Relaxed structures from a DFT study of Cd on Al's site at the P core of the 30° Shockley partial in AlP (F-43m)

They can include metastable forms and reference structures, such as a clean host or a free molecule. Learned potentials proposed many of the starting structures, and made any amorphous part.

The defect in the dipole's cell (Al287CdP288, charge -1), relaxed in r2SCAN:
576
Lattice="20.7067 -18.9869 0.9243 19.6401 18.9869 -0.847 0 0 15.4947" pbc="T T T"
P 12.065 9.084 -0.364
Al 27.709 9.869 -0.299
P 16.601 5.927 -0.2
P 23.311 5.9 -0.171
Al 18.844 6.705 -0.168
Al 25.54 6.684 -0.224
P 25.495 9.039 -0.226
P 18.813 9.075 -0.182
Al 14.319 9.866 -0.247
Al 21.053 9.859 -0.177
P 14.344 12.24 -0.224
Al 23.282 13.014 -0.172
Al 23.386 3.536 -0.115
Al 16.671 3.56 -0.135
P 21.046 12.23 -0.142
Al 16.593 13.028 -0.15
P 16.66 15.4 -0.064
P 23.311 15.389 -0.098
Al 14.699 0.414 0.036
Al 21.279 0.381 0.027
Al 18.911 16.205 -0.042
P 12.542 -0.422 0.124
Al 25.95 -2.758 0.217
Al 12.546 -2.803 0.275
P 28.297 -6.703 0.369
Cd 10.36 -6.178 0.426
P 30.562 -3.471 0.361
Al 30.542 -5.865 0.457
P 10.414 -3.682 0.46
P 7.946 -6.806 0.589
Al 5.892 -2.798 0.683
Al 32.832 -2.721 0.791
P 5.929 -0.408 0.815
Al 3.774 0.427 0.922
P 39.809 -0.406 1.024
Al 37.589 0.394 1.086
P 33.004 -0.367 1.175
P 4.085 2.785 1.161
Al 6.358 3.56 1.226
P 6.418 5.932 1.325
Al 33.315 3.616 1.414
P 33.353 5.975 1.453
Al 8.68 6.689 1.499
P 9.239 -0.563 1.613
P 11.029 2.722 1.607
P 31.088 2.921 1.571
P 13.214 5.921 1.647
Al 28.887 6.772 1.599
P 28.872 9.126 1.613
Al 10.942 9.901 1.552
Al 13.269 3.549 1.719
P 26.676 5.924 1.706
Al 15.464 6.707 1.725
P 15.447 9.079 1.702
Al 24.399 9.855 1.717
P 17.797 2.759 1.824
P 24.513 2.756 1.826
Al 20.033 3.544 1.835
Al 26.736 3.554 1.761
P 19.964 5.913 1.777
Al 22.2 6.699 1.766
P 22.164 9.068 1.758
Al 17.693 9.864 1.754
P 17.704 12.236 1.789
P 24.359 12.224 1.768
Al 19.945 13.027 1.805
P 29.006 -0.418 1.851
Al 24.649 0.388 1.935
P 20.002 15.4 1.888
Al 22.242 16.202 1.864
P 15.723 -0.399 2.026
P 22.425 -0.407 1.967
Al 11.354 0.387 1.976
Al 17.942 0.392 1.98
P 18.092 -16.217 2.126
Al 20.324 -15.417 2.089
P 20.331 -3.56 2.102
Al 15.847 -2.773 2.134
Al 22.564 -2.773 2.106
P 20.393 -13.044 2.165
Al 22.632 -12.254 2.174
Al 15.937 -12.234 2.224
P 15.942 -9.867 2.247
P 22.657 -9.881 2.201
Al 18.171 -9.084 2.204
Al 24.9 -9.094 2.243
P 18.159 -6.714 2.186
P 24.896 -6.721 2.215
Al 20.389 -5.93 2.17
P 13.638 -3.573 2.228
P 27.097 -3.557 2.191
Al 29.337 -2.73 2.228
Al 31.065 0.647 2.17
Al 13.68 -5.953 2.291
Al 27.139 -5.926 2.283
Al 9.239 -2.884 2.288
P 29.409 -9.908 2.381
Al 11.483 -9.102 2.402
P 31.668 -6.696 2.424
P 11.526 -6.785 2.539
Al 6.946 -5.988 2.525
Al 33.928 -5.937 2.627
P 7.006 -3.613 2.571
Al 7.24 0.408 2.62
P 33.983 -3.565 2.711
Al 36.252 -2.782 2.804
P 2.748 -0.406 2.87
Al 0.537 0.402 2.924
P 36.466 -0.415 3
Al 34.245 0.363 3.098
P 7.537 2.73 3.148
P 34.393 2.753 3.316
Al 32.247 6.731 3.42
Al 9.822 3.464 3.479
Al 30.034 3.682 3.543
P 9.818 5.86 3.464
P 29.994 6.028 3.53
P 12.065 9.081 3.511
Al 12.063 6.693 3.563
Al 25.558 6.715 3.645
P 25.527 9.084 3.644
Al 14.316 9.869 3.628
Al 27.757 9.892 3.561
P 14.404 2.752 3.695
P 27.856 2.757 3.689
Al 16.654 3.541 3.743
P 16.593 5.912 3.676
P 23.327 5.919 3.701
Al 18.837 6.699 3.707
P 18.813 9.071 3.693
Al 21.053 9.861 3.698
P 14.335 12.246 3.653
P 21.049 12.235 3.738
Al 16.585 13.029 3.727
Al 23.282 13.028 3.712
Al 27.965 0.372 3.822
P 21.165 2.757 3.78
Al 23.391 3.549 3.755
P 16.643 15.401 3.817
P 23.357 15.408 3.775
Al 18.892 16.203 3.835
P 19.089 -0.403 3.91
P 25.741 -0.407 3.903
Al 14.534 0.388 3.928
Al 21.305 0.389 3.892
P 21.432 -16.211 4.02
Al 23.678 -15.413 4.03
Al 19.206 -2.772 4.032
P 12.276 -0.411 4.043
Al 16.973 -15.424 4.076
P 17.041 -13.047 4.145
P 23.752 -13.04 4.114
Al 19.272 -12.252 4.109
P 19.292 -9.879 4.137
Al 21.529 -9.09 4.134
P 21.518 -6.718 4.115
Al 17.052 -5.935 4.136
Al 23.758 -5.933 4.139
P 16.986 -3.564 4.065
P 23.702 -3.564 4.064
Al 12.488 -2.784 4.144
Al 25.941 -2.765 4.097
Al 26.001 -12.253 4.178
P 26.036 -9.875 4.193
Al 14.828 -9.092 4.2
P 14.841 -6.726 4.201
P 28.3 -6.698 4.242
P 30.574 -3.46 4.23
P 12.615 -9.913 4.297
Al 28.286 -9.085 4.294
Al 10.32 -5.928 4.345
Al 30.546 -5.859 4.329
P 10.253 -3.51 4.34
P 8.092 -6.73 4.445
Al 5.964 -2.793 4.544
P 6.226 -0.411 4.64
Al 32.867 -2.75 4.653
Al 3.963 0.394 4.768
Al 31.127 0.644 4.763
P 39.748 -0.408 4.909
Al 37.533 0.396 4.975
P 4.118 2.766 5.026
P 33.195 -0.43 5.068
Al 6.38 3.546 5.083
P 6.427 5.922 5.189
Al 33.341 3.611 5.283
P 33.369 5.967 5.337
Al 8.684 6.689 5.366
Al 10.941 9.902 5.424
P 10.982 2.683 5.507
P 31.13 2.899 5.457
P 13.201 5.898 5.524
Al 28.883 6.772 5.481
P 28.869 9.127 5.49
Al 13.243 3.519 5.603
Al 26.727 3.559 5.611
P 19.968 5.914 5.649
P 26.672 5.931 5.576
Al 15.454 6.694 5.598
Al 22.204 6.7 5.638
P 15.442 9.069 5.573
P 22.17 9.069 5.63
Al 17.689 9.858 5.627
Al 24.405 9.854 5.591
P 24.388 12.222 5.629
P 17.802 2.758 5.694
P 24.506 2.759 5.696
Al 20.037 3.545 5.707
P 17.702 12.232 5.66
Al 19.941 13.027 5.679
Al 22.244 16.209 5.723
P 15.737 -0.408 5.836
P 29.185 -0.355 5.755
Al 17.953 0.391 5.822
Al 24.621 0.39 5.82
P 20.005 15.401 5.752
P 22.405 -0.408 5.851
P 18.079 -16.217 6
Al 20.314 -15.416 5.964
P 20.389 -13.043 6.039
Al 22.628 -12.247 6.049
P 20.33 -3.56 5.984
Al 15.85 -2.78 5.987
Al 22.561 -2.773 5.984
Al 15.948 -12.236 6.099
P 15.952 -9.87 6.129
P 22.659 -9.874 6.074
Al 18.179 -9.086 6.082
Al 24.903 -9.086 6.119
P 18.17 -6.716 6.073
P 24.905 -6.712 6.088
Al 13.682 -5.958 6.121
Al 20.397 -5.93 6.05
P 13.635 -3.584 6.059
P 27.122 -3.536 6.062
Al 29.367 -2.695 6.101
Al 11.234 0.368 6.062
Al 11.476 -9.115 6.217
P 11.46 -6.756 6.233
Al 27.151 -5.912 6.156
P 29.409 -9.909 6.252
P 31.665 -6.695 6.298
Al 6.98 -5.992 6.403
Al 9.2 -2.897 6.401
Al 33.923 -5.935 6.511
P 6.974 -3.628 6.483
P 33.971 -3.563 6.609
Al 36.239 -2.776 6.689
P 2.772 -0.397 6.672
Al 7.118 0.416 6.713
Al 0.554 0.403 6.752
P 36.43 -0.408 6.913
Al 34.209 0.408 7.035
P 7.503 2.755 7.042
P 9.205 -0.585 7.085
P 34.401 2.775 7.203
P 9.809 5.87 7.339
Al 32.239 6.752 7.283
Al 9.8 3.479 7.368
Al 30.011 3.637 7.393
P 30.001 5.999 7.395
Al 12.059 6.695 7.436
P 12.063 9.082 7.383
Al 27.748 9.874 7.444
P 16.599 5.921 7.548
Al 25.555 6.703 7.523
P 25.521 9.072 7.52
Al 14.317 9.864 7.5
P 14.34 12.239 7.524
Al 27.989 0.42 7.639
P 14.428 2.755 7.565
P 27.826 2.783 7.552
Al 23.392 3.546 7.632
Al 16.666 3.553 7.613
P 23.323 5.915 7.577
Al 18.842 6.703 7.579
P 18.814 9.073 7.566
Al 21.054 9.859 7.571
P 21.051 12.231 7.606
Al 16.588 13.028 7.598
Al 23.286 13.017 7.577
P 23.307 15.39 7.649
P 25.77 -0.396 7.75
P 21.162 2.754 7.656
P 16.658 15.4 7.684
Al 18.909 16.206 7.705
P 19.053 -0.401 7.791
Al 14.691 0.397 7.784
Al 21.28 0.386 7.774
P 21.438 -16.211 7.885
Al 23.686 -15.415 7.89
P 16.963 -3.558 7.939
P 23.712 -3.558 7.936
Al 19.191 -2.77 7.906
P 12.53 -0.449 7.873
Al 16.983 -15.42 7.958
P 17.049 -13.046 8.022
P 23.754 -13.042 7.979
Al 19.278 -12.252 7.986
Al 26.005 -12.264 8.045
P 19.301 -9.88 8.012
Al 21.535 -9.089 8.01
P 21.532 -6.717 7.989
Al 17.028 -5.931 8
Al 23.767 -5.928 8.012
Al 12.555 -2.829 8.019
Al 25.952 -2.757 7.964
P 26.036 -9.884 8.065
Al 14.82 -9.089 8.071
P 14.8 -6.718 8.062
P 28.296 -6.703 8.117
P 30.562 -3.472 8.108
P 12.589 -9.869 8.156
Al 28.285 -9.091 8.167
Al 10.362 -6.084 8.194
Al 30.541 -5.866 8.205
P 10.393 -3.755 8.202
P 8.097 -6.757 8.323
Al 5.886 -2.797 8.432
Al 32.832 -2.722 8.539
P 5.932 -0.411 8.563
Al 3.776 0.427 8.67
P 39.809 -0.405 8.772
Al 37.589 0.394 8.834
P 33.004 -0.368 8.923
P 4.087 2.785 8.908
Al 6.363 3.552 8.973
P 6.419 5.926 9.073
Al 33.318 3.605 9.16
P 33.361 5.962 9.194
Al 8.68 6.688 9.246
P 31.088 2.919 9.319
Al 28.889 6.765 9.348
Al 10.941 9.9 9.299
P 9.252 -0.595 9.361
P 11.028 2.713 9.355
P 13.213 5.917 9.394
P 15.446 9.076 9.448
P 28.872 9.123 9.367
Al 13.268 3.544 9.468
Al 26.736 3.556 9.508
P 19.966 5.915 9.523
P 26.676 5.929 9.454
Al 15.462 6.704 9.472
Al 22.203 6.702 9.514
P 22.171 9.072 9.504
Al 17.691 9.863 9.5
Al 24.407 9.857 9.468
P 17.701 12.235 9.534
P 24.394 12.227 9.497
Al 19.94 13.028 9.548
P 29.006 -0.419 9.598
P 17.797 2.759 9.571
P 24.514 2.759 9.573
Al 20.033 3.545 9.582
P 20 15.401 9.634
Al 22.24 16.205 9.613
P 22.426 -0.405 9.713
Al 11.358 0.379 9.73
Al 17.941 0.392 9.727
Al 24.649 0.39 9.682
Al 20.324 -15.417 9.837
P 20.332 -3.559 9.849
P 15.72 -0.401 9.775
P 18.093 -16.218 9.875
P 20.393 -13.045 9.914
Al 22.632 -12.254 9.922
P 22.658 -9.881 9.95
Al 18.179 -9.087 9.949
P 18.171 -6.717 9.926
Al 20.398 -5.929 9.914
P 27.098 -3.557 9.939
Al 15.85 -2.773 9.88
Al 22.565 -2.771 9.853
Al 31.064 0.645 9.919
Al 15.943 -12.24 9.969
P 15.951 -9.874 9.992
Al 24.901 -9.093 9.991
P 24.897 -6.721 9.964
Al 13.681 -5.95 10.012
Al 27.14 -5.926 10.031
P 13.634 -3.574 9.979
Al 29.338 -2.731 9.976
P 29.408 -9.909 10.128
Al 11.477 -9.112 10.123
P 11.46 -6.751 10.132
Al 9.23 -2.903 10.06
P 31.667 -6.697 10.172
Al 6.986 -5.982 10.278
P 6.998 -3.613 10.32
Al 33.926 -5.937 10.376
Al 7.243 0.393 10.374
P 33.982 -3.565 10.46
Al 36.251 -2.782 10.552
P 2.747 -0.404 10.616
P 36.466 -0.415 10.748
Al 0.536 0.403 10.671
Al 34.245 0.364 10.847
P 7.543 2.719 10.894
P 34.393 2.753 11.067
Al 32.248 6.728 11.148
Al 9.825 3.463 11.228
P 9.818 5.859 11.21
Al 30.034 3.682 11.291
P 29.995 6.029 11.279
Al 12.063 6.693 11.309
P 12.065 9.081 11.258
Al 27.759 9.893 11.323
P 14.405 2.753 11.443
P 27.856 2.757 11.435
P 16.593 5.913 11.422
P 23.328 5.919 11.449
Al 25.558 6.716 11.396
P 18.813 9.071 11.438
P 25.528 9.085 11.395
Al 14.316 9.869 11.374
Al 21.053 9.861 11.444
P 14.335 12.246 11.4
Al 23.283 13.028 11.44
P 21.165 2.757 11.527
Al 16.655 3.541 11.491
Al 23.392 3.549 11.503
Al 18.837 6.7 11.454
P 21.049 12.236 11.471
Al 16.585 13.029 11.474
P 23.357 15.408 11.519
P 25.741 -0.407 11.649
Al 21.305 0.39 11.639
Al 27.965 0.372 11.569
P 16.643 15.401 11.565
Al 18.891 16.203 11.582
P 19.089 -0.403 11.657
Al 14.534 0.39 11.68
P 21.432 -16.21 11.768
Al 16.973 -15.423 11.825
Al 23.679 -15.413 11.777
P 16.985 -3.563 11.811
P 23.701 -3.564 11.811
Al 19.205 -2.771 11.778
Al 25.941 -2.765 11.845
P 12.277 -0.41 11.797
P 17.041 -13.047 11.895
P 23.752 -13.041 11.862
Al 19.272 -12.252 11.858
Al 26.001 -12.253 11.924
P 19.292 -9.878 11.886
P 26.036 -9.876 11.94
Al 14.83 -9.094 11.939
Al 21.528 -9.09 11.882
P 14.844 -6.727 11.914
P 21.517 -6.718 11.864
Al 17.054 -5.934 11.862
Al 23.757 -5.933 11.887
Al 12.49 -2.783 11.906
P 12.617 -9.917 12.012
Al 28.286 -9.086 12.042
P 28.3 -6.698 11.991
P 30.574 -3.46 11.978
Al 10.323 -5.93 12.057
Al 30.546 -5.859 12.077
P 10.257 -3.513 12.094
P 8.097 -6.73 12.203
Al 5.965 -2.794 12.308
Al 32.867 -2.749 12.402
P 6.224 -0.412 12.391
Al 3.961 0.394 12.515
Al 31.127 0.646 12.511
P 39.747 -0.407 12.656
Al 37.532 0.397 12.724
P 33.195 -0.429 12.817
P 4.118 2.766 12.773
Al 6.38 3.546 12.828
P 6.428 5.923 12.933
Al 33.337 3.622 13.03
P 33.361 5.98 13.081
Al 8.684 6.689 13.113
P 31.129 2.901 13.205
Al 28.882 6.782 13.23
P 28.871 9.134 13.247
Al 10.941 9.902 13.171
P 10.984 2.691 13.253
P 13.203 5.903 13.271
P 26.672 5.928 13.324
Al 15.455 6.697 13.345
P 15.443 9.071 13.319
Al 24.399 9.852 13.342
P 17.803 2.76 13.441
P 24.505 2.757 13.443
Al 13.245 3.524 13.351
Al 26.727 3.558 13.358
P 19.966 5.913 13.395
Al 22.202 6.698 13.385
P 22.164 9.067 13.376
Al 17.691 9.86 13.373
P 17.705 12.233 13.405
P 24.357 12.22 13.359
Al 19.946 13.026 13.421
P 29.184 -0.355 13.502
Al 20.037 3.544 13.454
P 20.007 15.401 13.497
Al 22.246 16.207 13.471
P 15.741 -0.404 13.585
P 22.404 -0.409 13.598
Al 17.955 0.393 13.569
Al 24.62 0.388 13.567
P 18.078 -16.216 13.749
Al 20.313 -15.415 13.712
P 20.327 -3.561 13.73
Al 15.847 -2.776 13.736
Al 22.559 -2.775 13.73
P 20.388 -13.042 13.788
Al 15.942 -12.23 13.846
Al 22.627 -12.246 13.796
P 22.658 -9.874 13.822
Al 18.172 -9.082 13.828
P 11.542 -6.8 13.819
P 18.156 -6.713 13.816
P 24.903 -6.712 13.837
Al 13.7 -5.959 13.842
Al 20.387 -5.931 13.796
P 13.639 -3.58 13.813
P 27.121 -3.537 13.81
Al 29.367 -2.695 13.848
Al 11.232 0.379 13.818
P 15.944 -9.864 13.876
Al 11.486 -9.116 13.939
Al 24.902 -9.086 13.866
Al 27.149 -5.912 13.904
P 29.41 -9.909 13.999
P 31.666 -6.695 14.046
Al 6.95 -5.999 14.165
P 6.986 -3.629 14.234
Al 9.214 -2.881 14.176
Al 33.924 -5.935 14.258
P 33.972 -3.563 14.356
Al 36.239 -2.775 14.437
P 2.771 -0.399 14.419
Al 0.554 0.403 14.499
Al 7.113 0.432 14.463
P 36.428 -0.406 14.661
P 9.196 -0.555 14.831
Al 34.207 0.415 14.783
P 7.498 2.769 14.791
P 34.397 2.784 14.95
Al 32.233 6.77 15.032
Al 9.799 3.482 15.116
Al 30.01 3.641 15.141
P 9.81 5.874 15.086
P 30 6.001 15.143
Al 12.06 6.697 15.183
P 14.435 2.769 15.312
P 27.826 2.782 15.3
Al 27.989 0.419 15.386
P 21.157 2.748 15.404
P 19.052 -0.403 15.538
P 25.769 -0.397 15.497
P 21.437 -16.211 15.632
Al 23.686 -15.415 15.637
Al 16.981 -15.415 15.706
P 23.754 -13.042 15.726
Al 19.273 -12.249 15.733
P 21.522 -6.717 15.736
P 16.962 -3.558 15.687
P 23.71 -3.559 15.683
Al 19.188 -2.772 15.654
P 17.043 -13.041 15.77
Al 26.006 -12.263 15.791
P 19.295 -9.876 15.76
P 26.036 -9.883 15.811
Al 14.808 -9.079 15.819
Al 21.53 -9.088 15.757
P 14.788 -6.711 15.813
Al 17.014 -5.932 15.75
Al 23.761 -5.929 15.759
P 12.578 -9.854 15.906
Al 28.285 -9.091 15.914
